Cs₃PdSb (space group Cmcm) was studied in r²SCAN, where its ρ_calc equals 4.55 g cm⁻³, its E_hull (compound itself excluded from the hull) equals 73 meV per atom and its cohesive energy of the solid equals 2.10 eV atom⁻¹.

Cs3LiPb4 (space group R3m) was studied in GGA-PBE, where its ρ_calc equals 4.83 g cm⁻³, its E_hull (compound itself excluded from the hull) equals 71 meV per atom and its cohesive energy of the solid equals 2.14 eV atom⁻¹.